{"compound": "substitutional fluorine impurity (F_O) in amorphous InGaZnO4", "system": "O site with d(O–Ga) = 1.85 Å, d(O–Zn) = 2.05 Å and d(O–In) = 2.16, 2.55 Å in the defect-free cell, ε_F at CBM, μ = ½E(F2) and ½E(O2)", "method": "HSE06 (relaxed in HSE06)", "remark": "a learned potential made the glass; not checked against measurements; one site in one model", "defect formation energy, q = +1 [eV]": -0.79, "defect formation energy, q = -1 [eV]": 0.51}
{"compound": "atomic hydrogen adsorbed on ruthenium (0001) with CH3 preadsorbed at 5.9 per nm²", "system": "A = 1.02 nm²", "method": "RPBE//rev-vdW-DF2", "remark": "the same calculation in rev-vdW-DF2 missed its lab check on clean surfaces", "formation energy with H2(g) as the reference state [eV]": -0.46, "E_ads − E_ads(clean surface), positive if weaker [eV]": 0.01}
{"compound": "CH(ads) on Rh(211)", "method": "r2SCAN+rVV10//rev-vdW-DF2", "remark": "the same calculation in rev-vdW-DF2 missed its lab check; the slab's lower magnetic state isn't used", "ΔE_form (ref. CH4(g) and H2(g)) [eV]": 0.50}
{"compound": "IrCl on Ir(111) with 5.8 preadsorbed I atoms per nm²", "system": "A = 1.03 nm²", "method": "optB88-vdW//rev-vdW-DF2", "remark": "the same calculation in rev-vdW-DF2 missed its lab check on clean surfaces", "formation energy, ΔE_form, using solid Ir, HCl gas and H2 gas as references [eV]": 0.18, "E_ads − E_ads(clean surface), positive if weaker [eV]": 0.28}
{"compound": "Mo(CO)2 on Mo(321) with 10.8 preadsorbed N atoms per nm²", "system": "A = 1.11 nm²", "method": "RPBE//rev-vdW-DF2", "remark": "the same calculation in rev-vdW-DF2 missed its lab check on clean surfaces; the surface itself rearranges; the layer rearranges into a higher form than its reference, and a lower one may exist; the layer has a lower arrangement that the search missed; the search may have missed a lower arrangement of the layer", "E_form using solid Mo and CH4, H2O and H2 gases as references [eV]": 3.07, "E_ads − E_ads(clean surface), positive if weaker [eV]": 0.73}